Calculated properties

EAM (force field) run on Pd3Cu3Au2 (space group Cmmm), +2% biaxial strain in (001), no Poisson relaxation finished: energy relative to the unstrained cell = 11.09 meV/atom, mean in-plane stress, positive in tension = 5.971 GPa
DFT (PBEsol) run on Ba2Bi2O5 (space group Ima2), -4.5% biaxial strain in the (001) plane, other dimensions held finished: energy relative to the unstrained cell = 45.63 meV/atom, mean in-plane stress, positive in tension = -9.199 GPa